DFT-PBEsol gives trigonal AgScSe₂ in P3m1, trigonal an energy of formation of -1.06 eV/atom.